Compound & Symmetry & System & Theory & Remark & Formation energy [eV] \\
\hline
orthorhombic niobium zirconium oxide NbZr$_{3}$O$_{8}$ & #25 & neutral zirconium vacancy (VZr) (site 1 of 2), 24-atom cell, from the pure elements & SevenNet-0 (machine-learned potential) & - & 8.49 \\
FeSi-type AuBe & - & neutral gold vacancy (VAu), 32-atom cell, Be-rich & PET-MAD-S 1.6 (machine-learned potential) & - & 1.33 \\
cubic ordered Mg$_{0.75}$Zn$_{0.25}$O & #221 & neutral zinc-on-magnesium antisite defect (ZnMg), 32-atom cell, from the pure elements & DFT-PBE & - & 2.88 \\
tetragonal ordered In$_{0.25}$Ga$_{0.25}$Al$_{0.5}$N & #82 & neutral indium-on-gallium antisite defect (InGa), 40-atom cell, from the pure elements & PET-OMat-S (machine-learned potential) & - & 1.20 \\
rhombohedral Ag-Al compound AgAl & #166 & neutral silver vacancy (VAg), 32-atom cell, Al-rich & DFT-PBE & - & 0.52 \\
GaAlP2 & R3m & neutral P vacancy (next to 3 Al and 1 Ga), 28-atom cell, from the pure elements & MACE-MPA-0 (machine-learned potential) & - & 3.13 \\
Sn3GeO8 & Pmmm & neutral O vacancy (site 4 of 4), 24-atom cell, from the pure elements & r2SCAN+rVV10 & doubtful: it includes the strain energy of another functional's geometry & 4.62 \\
tetragonal Zr$_{2}$CN & #123 & neutral carbon-on-nitrogen antisite defect (CN), 32-atom cell, from the pure elements & DFT (r2SCAN) & - & 1.70 \\
Mo$_{2}$GaC MAX phase & #194 & neutral carbon vacancy (VC), 32-atom cell, from the pure elements & DFT-PBEsol & - & 0.22 \\
rhombohedral ordered ZnSe$_{0.5}$Te$_{0.5}$ & #160 & neutral selenium vacancy (VSe), 28-atom cell, from the pure elements & DFT-PBEsol & - & 3.28 \\
FeB-type titanium monosilicide & #62 & neutral interstitial oxygen atom ($\mathrm{O_{i}}$), 32-atom cell, Si-rich & MACE-MPA-0 (machine-learned potential) & - & -1.74 \\
hexagonal rhenium carbide Re$_{2}$C & #194 & neutral interstitial oxygen atom ($\mathrm{O_{i}}$), 24-atom cell, C-rich & DFT (r2SCAN) & doubtful & 3.08 \\
monoclinic ordered Ga$_{0.2}$Al$_{0.8}$As$_{0.6}$Sb$_{0.4}$ & #8 & neutral aluminum vacancy (VAl) (next to 2 As and 2 Sb), 30-atom cell, from the pure elements & PET-MAD-S 1.6 (machine-learned potential) & - & 3.04 \\
tetragonal lithium manganese niobium oxide LiMnNbO$_{4}$ & #95 & neutral manganese vacancy (VMn), 28-atom cell, from the pure elements & DFT (r2SCAN) & doubtful: it includes the strain energy of another functional's geometry & 3.66 \\
trigonal Hf$_{3}$S$_{4}$Se$_{2}$ & #156 & neutral selenium-on-sulfur antisite defect (SeS) (site 3 of 4), 36-atom cell, from the pure elements & PET-OMat-S+D3(BJ) (machine-learned potential) & - & 0.57 \\
GeSi2N4 & Pm & neutral Si-on-Ge antisite (site 2 of 2), 28-atom cell, from the pure elements & WC & doubtful: it includes the strain energy of another functional's geometry & -2.44 \\